{"formula": "trigonal neodymium(III) oxide (Nd2O3)", "sg": "P-3m1", "case": "(0001) biaxial strain, ε = +0.5%", "xc": "GGA-PBEsol", "lattice strain perpendicular to the (0001) planes [%]": -0.579}
{"formula": "calcium chloride (CaCl2)", "case": "isolated sheet", "xc": "r2SCAN+D3(BJ)", "theoretical band gap [eV]": 6.43}